First-principles data

HfMoN<sub>2</sub> (hafnium molybdenum nitride) (P4/mmm), lattice fixed to that of TiMoN<sub>2</sub>; RPBE; density of states within about 0.2 eV of the Fermi level: 0.562 states/eV per atom; mean Fermi velocity: 5.443 10⁵ m/s
Sc<sub>3</sub>InN<sub>4</sub> (scandium indium nitride) (C2/m), -3% biaxial strain parallel to (001), zero out-of-plane strain; DFT-PBE; calculated smallest direct gap: 1.508 eV
MnFe5 (P-3m1), +0.75% biaxial strain in the (0001) plane; MEAM (force field); energy relative to the unstrained cell: 1.390 meV/atom; mean in-plane stress, positive in tension: 2.485 GPa
Co<sub>2</sub>PtCu<sub>4</sub> intermetallic (R3m), -1.2% isotropic strain within the (0001) plane; DFT-PBEsol; lattice constant a: 2.547 Å; lattice constant c: 43.65 Å; density: 11.52 g/cm³; mean distance to the nearest neighbour: 2.506 Å; shortest distance from Co to its first shell of neighbours: 2.491 Å; longest distance from Co to its first shell of neighbours: 2.613 Å